Al4CO4 (aluminium tetraoxycarbide) (space group Cmc2_1)
functional: r2SCAN
crystal density: 2.74 g cm⁻³
energy relative to competing phases: -2 meV atom⁻¹
atomisation energy per atom: 6.22 eV atom⁻¹

Ge2Se3 (space group P2_1)
functional: r2SCAN+rVV10
crystal density: 4.28 g cm⁻³
atomisation energy per atom: 3.43 eV atom⁻¹

pyrite-type PtBi2 (space group Pa-3)
functional: r2SCAN+rVV10
crystal density: 13.34 g cm⁻³
energy relative to competing phases: 7 meV atom⁻¹
atomisation energy per atom: 4.01 eV atom⁻¹
D(EF): 0.27 per eV per atom
lab value: density = 13.526 g/cm³ (pyrite, 298 K)

Sc2HfSe4 (space group C2/m)
functional: r2SCAN+rVV10
crystal density: 6.12 g cm⁻³
energy relative to competing phases: 58 meV atom⁻¹
atomisation energy per atom: 5.45 eV atom⁻¹
D(EF): 0.21 per eV per atom

LiSrN (space group Pnma)
functional: r2SCAN
crystal density: 3.64 g cm⁻³
energy relative to competing phases: -12 meV atom⁻¹
atomisation energy per atom: 3.33 eV atom⁻¹

Ba3CaP2Br2 (space group Cm)
functional: r2SCAN+rVV10
crystal density: 4.08 g cm⁻³
energy relative to competing phases: 26 meV atom⁻¹
atomisation energy per atom: 4.18 eV atom⁻¹

Ta2CuBe3 (space group R-3m)
functional: r2SCAN
crystal density: 10.49 g cm⁻³
atomisation energy per atom: 5.36 eV atom⁻¹
D(EF): 0.611 per eV per atom

Gd2NF3 (space group P-4m2)
functional: r2SCAN
crystal density: 7.43 g cm⁻³
energy relative to competing phases: 81 meV atom⁻¹
atomisation energy per atom: 6.04 eV atom⁻¹

Be7Al2S10 (space group C2)
functional: r2SCAN
crystal density: 2.38 g cm⁻³
energy relative to competing phases: 32 meV atom⁻¹
atomisation energy per atom: 4.53 eV atom⁻¹

Sr2GaNbO6 (space group I4/m)
functional: r2SCAN+rVV10
crystal density: 5.92 g cm⁻³
energy relative to competing phases: -46 meV atom⁻¹
atomisation energy per atom: 6.13 eV atom⁻¹

La2Bi (space group I4/mmm)
functional: r2SCAN+rVV10
crystal density: 7.96 g cm⁻³
energy relative to competing phases: -32 meV atom⁻¹
atomisation energy per atom: 4.60 eV atom⁻¹
D(EF): 0.79 per eV per atom

CaNiN (calcium nickel nitride) (space group P4_2/mmc)
functional: r2SCAN
crystal density: 4.28 g cm⁻³
atomisation energy per atom: 4.60 eV atom⁻¹

PtBe2 (space group Fm-3m)
functional: r2SCAN
crystal density: 9.35 g cm⁻³
atomisation energy per atom: 4.73 eV atom⁻¹
D(EF): 0.259 per eV per atom

MgCdGeSe4 (space group Imma)
functional: r2SCAN
crystal density: 5.11 g cm⁻³
energy relative to competing phases: 145 meV atom⁻¹
atomisation energy per atom: 3.03 eV atom⁻¹
D(EF): 0.01 per eV per atom

KNa2B3O6 (space group Cc)
functional: r2SCAN
crystal density: 2.46 g cm⁻³
energy relative to competing phases: 16 meV atom⁻¹
atomisation energy per atom: 5.65 eV atom⁻¹

AgBiS2 (space group R-3m)
functional: r2SCAN
crystal density: 7.10 g cm⁻³
energy relative to competing phases: 11 meV atom⁻¹
atomisation energy per atom: 3.06 eV atom⁻¹
lab value: AgBiS2 (phase not stated): density = 7.02 g/cm³ (300 K, X-ray density)

BaMg4P (space group Cmmm)
functional: r2SCAN
crystal density: 2.84 g cm⁻³
energy relative to competing phases: 89 meV atom⁻¹
atomisation energy per atom: 2.47 eV atom⁻¹
D(EF): 0.28 per eV per atom

Mg3Ir4Ge (space group Im-3m)
functional: r2SCAN
crystal density: 13.32 g cm⁻³
atomisation energy per atom: 5.11 eV atom⁻¹
D(EF): 0.30 per eV per atom

MoAlSi (space group P3_212)
functional: r2SCAN
crystal density: 5.91 g cm⁻³
energy relative to competing phases: 16 meV atom⁻¹
atomisation energy per atom: 5.03 eV atom⁻¹
D(EF): 0.55 per eV per atom

ordered Hg0.5Cd0.5I2 (space group Pban)
functional: vdW-DF-cx
crystal density: 5.69 g cm⁻³
energy relative to competing phases: 15 meV atom⁻¹

MoAl3B8 (space group Fmmm)
functional: r2SCAN
crystal density: 4.29 g cm⁻³
energy relative to competing phases: 35 meV atom⁻¹
D(EF): 0.24 per eV per atom

KBiO2 (space group C2/c)
functional: r2SCAN+rVV10
crystal density: 6.31 g cm⁻³
atomisation energy per atom: 3.84 eV atom⁻¹

Ti2SnB (space group P6_3/mmc)
functional: r2SCAN
crystal density: 5.85 g cm⁻³
atomisation energy per atom: 5.26 eV atom⁻¹
D(EF): 0.339 per eV per atom

Pr3Ga5O12 (space group Pmc2_1)
functional: r2SCAN
crystal density: 7.07 g cm⁻³
energy relative to competing phases: 98 meV atom⁻¹
lab value: Pr3Ga5O12 (garnet, Ia-3d): density = 6.4 g/cm³